First-principles data

Task: estimate the ensemble Monte Carlo (on r2SCAN's valleys corrected by HSE06) result for Ba<sub>2</sub>SrMoO<sub>6</sub> [P2<sub>1</sub>/c, #14] (bands: hse06, direction: fastest, kelvin: 408, field: 100, length: 50) (remark: with couplings borrowed from higher states).
Answer: peak drift velocity v<sub>p</sub> of electrons at 408 K 0.75 10⁷ cm/s, field required for 90% of maximum electron velocity at 408 K 880 kV/cm, drop in electron drift velocity from its peak to its value at twice the peak field at 408 K 8 %, electron drift velocity v<sub>d</sub> (E = 100 kV/cm, T = 408 K) 0.17 10⁷ cm/s, electron ⟨E⟩ at 100 kV/cm, 408 K 0.070 eV and average electron transit velocity for the first 50 nm traveled in a 100 kV/cm field at 408 K 0.17 10⁷ cm/s